Task: estimate the r2SCAN meta-GGA result for a (010)-oriented Zn₈FeGa₃O₉N₃ surface (space group P1).
Answer: E_surf 1.2 J m⁻²

Task: estimate the r2SCAN meta-GGA result for a (303̄1)-oriented ThZr₂ surface (space group P6/mmm) (remark: perhaps lowered by a distortion).
Answer: E_surf 1.5 J m⁻²

Task: estimate the r²SCAN+rVV10 result for a (010)-oriented Hg₁₀GeTcSe₄S₈ surface (space group P1).
Answer: E_surf 0.2 J m⁻²

Task: estimate the r2SCAN meta-GGA result for a (100)-oriented HfAl₂ surface (space group Cmmm).
Answer: E_surf 1.7 J m⁻²

Task: estimate the r2SCAN meta-GGA result for a (311)-oriented HfZr₂ surface (space group Cmcm).
Answer: E_surf 1.8 J m⁻²

Q: What does r2SCAN meta-GGA give for the (101) surface of Y2Cu2O5 (space group Pna21) (remark: may be polar)?
A: The E_surf is 1.2 J m⁻².

Task: estimate the r2SCAN meta-GGA result for a (201̄)-oriented Ca₁₁Al₁₄O₃₂ surface (space group C2) (remark: may be polar).
Answer: E_surf 1.3 J m⁻²

Task: estimate the r2SCAN meta-GGA result for a (031)-oriented Pd₂Cu surface (space group Immm).
Answer: E_surf 1.5 J m⁻²

Task: estimate the r2SCAN meta-GGA result for a (011)-oriented La₂HfRuO₆ surface (space group P2₁/c) (remark: may be polar).
Answer: E_surf 1.6 J m⁻²

Task: estimate the r2SCAN meta-GGA result for a (001) slab of ZrAs₂ (zirconium diarsenide) (space group Pnma) (remark: perhaps lowered by a distortion).
Answer: E_surf 1.1 J m⁻²

Q: What does r2SCAN meta-GGA give for a (001)-oriented CaPd₄Al surface (space group P4/mmm)?
A: The E_surf is 1.2 J m⁻².

Q: What does DFT (PBEsol) give for a (100)-oriented Y₅NiBi₂ surface (space group Pnma) (no spin)?
A: The E_surf is 1.0 J m⁻².